clean Si(001) 2×1, reaction Si(SiH3)4(g) → Si(SiH3)3* + SiH3* (dissociative adsorption; the two halves go to facing atoms of two dimer rows) at whichever two nearby dimer atoms give the lowest path (bare Si and bare Si), 2.36 nm² supercell | rev-vdW-DF2//r²SCAN+rVV10 (remark: not checked against measurements) | adsorption energy before reaction (negative if bound) -0.84 eV | reaction energy (from the separated reactants to the product, at the best site found) -2.87 eV